First-principles data

| Compound | System | Method | Remark | Stable charge across the gap of Si0.75Ge0.25 [e] |
|---|---|---|---|---|
| an O vacancy near the interface of SiO2 on Si0.75Ge0.25(110) strained to Si | 0.3 Å into the amorphous SiO2 from interface 1 | HSE06 | one site in one model; shallow levels aren't counted | 0.00 |